First-principles data

When HF2⁻-induced splitting of Ga(OH)F(H2O)-OGa(OH)2(H2O) (Ga2O3 model cluster) at its Ga–O bond under aqueous conditions (microsolvated by 3 extra waters, 1 mol/L etchant, metal binds the entering ligand first) is calculated with LC-ωPBE-D3(BJ)/SMD//B3LYP-D4 (remark: this method missed its lab check; includes the metal's uptake of water; the metal may hold too few waters; forms with a further bridge, which can be much lower, were left out), the ΔG of the product complex vs. separated reactants (25 °C) is -18.0 kJ/mol.
We ran ωB97M-V/SMD//B3LYP-D4 on the aqueous cleavage of the Si-Ge bond of Si(GeH3)2(OH)-GeH3 (a cluster model of SiGe) by OH⁻ (3 further explicit waters, etchant at 1 mol/L, associative path) (remark: this method missed its lab check) and found that its ΔG of the product complex vs. separated reactants (25 °C) is -83.4 kJ/mol.
We ran PBE0-D3(BJ)/SMD//B3LYP-D4 on Si–H cleavage of Si(OH)2F-H by F⁻ (in water) (associative pathway, 3 additional explicit waters, etchant concentration 1 mol/L) (remark: this method missed its lab check) and found that its ΔG of the product complex vs. separated reactants (25 °C) is -75.0 kJ/mol.
We ran r2SCAN-D4/SMD//B3LYP-D4 on HF2⁻-induced splitting of Si(OSiH3)3-OH (SiO2 model cluster) at its Si–O bond under aqueous conditions (associative pathway, 3 additional explicit waters, etchant concentration 1 mol/L) (remark: this method missed its lab check) and found that its ΔG of the product complex vs. separated reactants (25 °C) is -4.9 kJ/mol.
We ran PBE0-D3(BJ)/SMD//B3LYP-D4 on the aqueous cleavage of the Si-Si bond of Si(OH)-Si across the dimer of a nine-atom cage cut from Si(100) and capped with H (a cluster model of silicon) by F⁻ (associative pathway, 3 additional explicit waters, etchant concentration 1 mol/L) (remark: this method missed its lab check) and found that its ΔG of the product complex vs. separated reactants (25 °C) is -37.8 kJ/mol.
When Hf–O bond cleavage by F⁻ in the hafnium silicate cluster model Hf(OH)3-OSi(OH)3 in aqueous solution (microsolvated by 3 extra waters, 1 mol/L etchant, metal binds the entering ligand first) is calculated with ωB97M-V/SMD//B3LYP-D4 (remark: this method missed its lab check; includes the metal's uptake of water; the metal may hold too few waters; forms with a further bridge, which can be much lower, were left out), the ΔG of the product complex vs. separated reactants (25 °C) is -49.3 kJ/mol.
We ran r2SCAN-D4/SMD//B3LYP-D4 on the neutral aqueous hydrolysis of Si(OH)2F-F at the Si–F bond (in neat water with 3 additional explicit waters, associative route) (remark: this method missed its lab check) and found that its ΔG of the product complex vs. separated reactants (25 °C) is 14.2 kJ/mol.
When H3PO4-assisted hydrolysis of the Si–O bond in the SiO2 cluster model SiF3-OSiH3 in aqueous solution (associative pathway, 3 additional explicit waters, etchant concentration 1 mol/L) is calculated with r2SCAN-D4/SMD//B3LYP-D4 (remark: this method missed its lab check), the ΔG of the product complex vs. separated reactants (25 °C) is 22.8 kJ/mol.
We ran PBE0-D3(BJ)/SMD//B3LYP-D4 on HF2⁻-induced splitting of Si(CH3)(NH2)2-NHSiH3 (SiCN model cluster) at its Si–N bond under aqueous conditions (associative pathway, 3 additional explicit waters, etchant concentration 1 mol/L) (remark: this method missed its lab check) and found that its ΔG of the product complex vs. separated reactants (25 °C) is -6.2 kJ/mol.
When the cleavage of the Si–Si bond in the Si cluster model SiH2(OH)-SiF3 by aqueous OH⁻ (associative pathway, 3 additional explicit waters, etchant concentration 1 mol/L) is calculated with PBE0-D3(BJ)/SMD//B3LYP-D4 (remark: this method missed its lab check), the ΔG of the product complex vs. separated reactants (25 °C) is -96.1 kJ/mol.
We ran LC-ωPBE-D3(BJ)/SMD//B3LYP-D4 on Si nitride Si-N bond cleavage by F⁻ (SiF3-NH2 cluster, water as solvent) (associative pathway, 3 additional explicit waters, etchant concentration 1 mol/L) (remark: this method missed its lab check) and found that its ΔG of the product complex vs. separated reactants (25 °C) is -53.3 kJ/mol.
When Si–F bond cleavage in SiF3-F by H3PO4 in aqueous solution (associative pathway, 3 additional explicit waters, etchant concentration 1 mol/L) is calculated with ωB97M-V/C-PCM//B3LYP-D4 (remark: this method missed its lab check), the ΔG of the product complex vs. separated reactants (25 °C) is 25.7 kJ/mol.